r²SCAN gives Cs₂CuAsCl₆ [Fm3̄m] an elastic stiffness c33 of 41.97 GPa, an elastic stiffness c44 of 20.61 GPa, a VRH Poisson's ratio of 0.366, a polycrystalline P-wave velocity of 3.632 km/s, a transverse acoustic velocity vT in polycrystalline form of 1.671 km/s and a Debye temperature from elastic wave velocities of 189.0 K. PBEsol gives Mg2SnCdSe4 [C2/m] a bulk modulus B of 64 GPa. PET-OMAD-S (machine-learned potential) predicts that Nb₈Tl [I4/mmm] has a formation energy from the elements of 0.09 eV atom⁻¹. r²SCAN+D3(BJ) gives Hf2ZrSe4Te2 [P-3m1] (+1.5% biaxial strain in the (0001) plane) an E_strain of 4.068 meV atom⁻¹ and an avg. in-plane stress (+ = tension) of 1.694 GPa. PBEsol gives CaV₂S₄ [Pnma] a spin polarisation near the Fermi level of 86.78 % and a largest on-site spin moment of 1.628 Bohr magnetons. vdW-DF3-opt2 gives Al₆Si₅ [R3̄c] (at 15 GPa) a directionally averaged hole effective mass (harmonic mean) of 0.353 m₀. HISS gives UMn2Ge2 [I4/mmm] (+3.6% biaxial strain in the (001) plane) (remark: doubtful) an E_strain of 20.58 meV atom⁻¹ and an avg. in-plane stress (+ = tension) of 4.461 GPa. rVV10 gives Ga₇AlTe₈ [P3m1] a frequency of the lowest Γ-point optical mode (negative values denote imaginary frequencies) of 11.75 cm-1. LDA gives La4InGaN2 [P-6m2] (on the lattice of Sc4InGaN2) a calculated VBM–CBM gap of 0.00 eV. r²SCAN+D3(BJ) gives NbWS₂Se₂ [P3̄m1] a calculated VBM–CBM gap of 0.00 eV. PBEsol predicts that SnSi₂ [Pmna] (+2% uniaxial deformation along [010]) has a near-Fermi-level density of states (DOS, window half-width ≈ 0.4 eV) of 0.185 states/eV per atom, an E_strain of 2.337 meV atom⁻¹ and a σ (uniaxial, tension positive) of 1.260 GPa. PET-OMat-S (machine-learned potential) predicts that Ru₄IrRhSi₂ [P4̄m2] (remark: without LO-TO splitting) has a top zone-centre optical mode of 297 cm-1. r²SCAN predicts that CsBrI₆ [R3̄m] has a cell volume per atom of 49.7 Å3/atom. rVV10 gives C₄H₁₂Br₄FeP [F4̄3m] ((001) biaxial strain, ε = +2%) a frequency of the lowest Γ-point optical mode (negative values denote imaginary frequencies) of 38.32 cm-1. r²SCAN predicts that BaCa3Pd6Cu2 [R3m] has a near-Fermi-level density of states (DOS, window half-width ≈ 0.4 eV) of 0.371 states/eV per atom. EAM (force field) gives Ta₁₁W [Cmmm] a Hill shear modulus of 72.89 GPa, a polycrystalline Young's modulus (Hill) of 195.1 GPa, a VRH Poisson's ratio of 0.338, a polycrystalline P-wave velocity of 4.198 km/s, a transverse acoustic velocity vT in polycrystalline form of 2.076 km/s and a Debye temperature from elastic wave velocities of 265.8 K. r²SCAN predicts that Ni₇Sn [P6̄m2] ((0001) biaxial strain, ε = -1.2%) has a cell volume per atom of 11.5 Å3/atom. r²SCAN gives Co₂Ag [I4/mmm] (remark: doubtful: it relaxed to a cell whose proportions differ from the given one's by over 8%) an elastic stiffness c12 of 89.66 GPa, an elastic stiffness c13 of 137.5 GPa, an elastic stiffness c33 of 166.6 GPa, an elastic stiffness c44 of 85.52 GPa, a largest on-site spin moment of 1.959 Bohr magnetons and a VRH Poisson's ratio of 0.342. PBEsol gives MoCu [Pnma] a cell volume per atom of 13.4 Å3/atom. PBE gives Sm₃Co₉Ga₂Si₄ [Cmmm] a cell volume per atom of 14.4 Å3/atom. MACE-MPA-0 (machine-learned potential) gives Y5ScFe2O2 [Amm2] (remark: without LO-TO splitting) a top zone-centre optical mode of 257 cm-1. HSE06 gives AgPbTeF [P4/nmm] a calculated min. direct gap of 2.180 eV. HSEsol gives SnH₃Br [Cmc2₁] an electron effective mass m* of 0.46 m₀. PBEsol predicts that cubic perovskite LaCuO₃ has a near-Fermi-level density of states (DOS, window half-width ≈ 0.2 eV) of 0.224 states/eV per atom.